Crystal  System  Theory  Result
first transition state in the aqueous cleavage of the Si-Si bond of Si(SiH3)3-SiH3 (a cluster model of silicon) by acid hydrolysis with H3O⁺  3 further explicit waters, etchant at 1 mol/L, dissociative path; at this point: Si-Si breaks and 2 H transfers  ωB97M-V/SMD//B3LYP-D4  Wiberg bond order between the central Si and the leaving Si 0.49; charge of the central Si in Knizia's intrinsic atomic orbital scheme -0.04 e; IAO atomic charge on the departing Si atom 0.60 e
the second transition state in the aqueous oxidation of the Si-Si bond of SiH3-SiH3 (a cluster model of silicon) by HO2⁻  4 further explicit waters, etchant at 1 mol/L, multistep oxidation; at this point: Si-O forms, Si-Si breaks, O-O breaks and H transfer  ωB97M-V/SMD//B3LYP-D4  Wiberg bond order between the central Si and the leaving Si 0.68; charge of the central Si in Knizia's intrinsic atomic orbital scheme 0.68 e; IAO atomic charge on the departing Si atom 0.32 e
first intermediate in the aqueous cleavage of the Si-Si bond of SiH(OSiH3)2-SiH3 (a cluster model of silicon's native oxide) by OH⁻ with N(CH3)4⁺  3 further explicit waters, etchant at 1 mol/L, its parts already together, associative path; at this point: adduct  ωB97M-V/SMD//B3LYP-D4  Wiberg bond order between the central Si and the leaving Si 0.90; charge of the central Si in Knizia's intrinsic atomic orbital scheme 1.21 e; IAO atomic charge on the departing Si atom 0.28 e
the first transition state in the aqueous cleavage of the Si-Si bond of SiF3-Si(OH)3 (a cluster model of silicon) by OH⁻  3 further explicit waters, etchant at 1 mol/L, associative path; at this point: Si-O forms and 2 H transfers  ωB97M-V/SMD//B3LYP-D4  Wiberg bond order between the central Si and the leaving Si 0.80; charge of the central Si in Knizia's intrinsic atomic orbital scheme 1.52 e; IAO atomic charge on the departing Si atom 1.44 e; WBI(Si–O, forming) 0.42
intermediate in the aqueous cleavage of the Si-Si bond of SiH(SiH3)F-SiH3 (a cluster model of silicon) by water (helped by NH3)  3 further explicit waters, etchant at 1 mol/L, associative path; at this point: adduct  ωB97M-V/SMD//B3LYP-D4  Wiberg bond order between the central Si and the leaving Si 0.95; charge of the central Si in Knizia's intrinsic atomic orbital scheme 0.74 e; IAO atomic charge on the departing Si atom 0.32 e; Si–O Wiberg index for the newly created bond 0.55